DFT results

Calculations on Ge2BiSb3Te8 (Cm) (-3% [010] uniaxial strain) with r2SCAN yield a volume of 31.1 Å³/atom.
With PBEsol, we obtain for Ta5Nb (P2/m) (+1% (001) biaxial strain) a density of states within about 0.2 eV of the Fermi level of 1.323 states/eV per atom, an energy relative to the unstrained cell of 3.053 meV/atom and a mean in-plane stress, positive in tension of 2.620 GPa.
With SevenNet-0 (machine-learned potential), we obtain for PtNi7Si4 (Pmm2) an energy of formation of -0.55 eV/atom.
With PBE, we obtain for CdHg4Te5 (I-4m2) (+1.5% biaxial strain in the (100) plane) a volume of 37.4 Å³/atom.